DFT results

With DFT-LDA, we obtain for D022 TaAl3 (I4/mmm) a ΔE_f of -0.33 eV/atom. Measurements on it find a formation enthalpy of -95.3 kJ/mol (298 K, Knudsen effusion mass spectrometry).
With DFT (PBE), we obtain for AgPdSn2 (P-3m1) a ΔE_f of -0.24 eV/atom.
Calculations on hexagonal cadmium(II) sulfide (No. 194) with PET-OMAD-S (machine-learned potential) yield a ΔE_f of -0.50 eV/atom. Experimentally, CdS (α, wurtzite, P63mc) has a formation enthalpy of -34.5 kcal/mol (298 K).
Calculations on Sc2InAlN4 (R-3m) with PET-OMAD-S (machine-learned potential) yield a ΔE_f of -1.27 eV/atom.
Calculations on MgZn2S3 (I-4m2) with DFT (PBEsol) yield a ΔE_f of -1.00 eV/atom.
With DFT-LDA, we obtain for orthorhombic Al3PSb2 (No. 44) a ΔE_f of -0.27 eV/atom.
Calculations on orthorhombic WMoIrAg (No. 25) with PET-OMat-S (machine-learned potential) yield a ΔE_f of 0.20 eV/atom.
With DFT (PBEsol), we obtain for cubic Ta3TiC4 (No. 221) a ΔE_f of -0.78 eV/atom.